Simulation summary

zinc-blende MgSe, point defect I(Se), 6.25% I by DFT-r2SCAN → a 5.993 Å, average of the 4 shortest interatomic distances from the doping site 3.002 Å, change in cell volume per atom 2.791 %
ZrNbCN (P4/mmm), neutral N-on-C antisite, 32-atom cell, from the pure elements by SevenNet-0 (machine-learned potential) → formation energy E_f -1.30 eV